Simulation summary

Calculations on the reaction O-H* + Ru(EtCp)(dmpd) → O-Ru(EtCp)* + Hdmpd (Ru(EtCp)(dmpd) = (2,4-dimethylpentadienyl)(ethylcyclopentadienyl)ruthenium) at a full inhibitor layer of acetic acid (bound by AcOH + OH* → C2H3O2* + H2O; 0.7 per nm²) on methyl-functionalized amorphous SiO2 (model of SiOCH) with 2.8 Si-CH3/nm² and 1.4 OH/nm² (surface cell area 1.45 nm²) with r2SCAN+rVV10 (remark: not checked against measurements; one patch of a glass that a learned potential made; the slab may have a lower form; the top may be a constrained point on the way into the layer) yield a transition-state energy relative to the separated reactants of 0.90 eV, an activation barrier relative to the adsorbed state of 1.58 eV and a transition-state energy difference between the inhibited and uninhibited surfaces (inhibited − uninhibited, each at its best site) of 0.47 eV.